bare θ-TaN(0001), ending in Ta, ordered monolayer of the thiol C6H6S (R-SH → RS* + ½ H2, R = phenyl), 4.48 molecules per nm², 2 per cell / r²SCAN+rVV10 on rev-vdW-DF2 geometries (remark: this kind of calculation missed its lab check; such changes were mostly too negative; a ring has leant over, and binds through its carbons) / change in work function on coating: -2.39 eV
unmodified HfO$_2$(-111) in the monoclinic phase, ordered monolayer of the phosphonic acid C7H9O3P (R-PO(OH)2 → RPO3H* + H*, R = benzyl, H* on a surface anion), 4.58 molecules per nm², 2 per cell / optB88-vdW on rev-vdW-DF2 geometries (remark: this kind of calculation missed its lab check; such changes were mostly too negative; a proton has passed between the heads, so the equation gives their average form) / change in work function on coating (the step in the vacuum level, with no band bending): -1.19 eV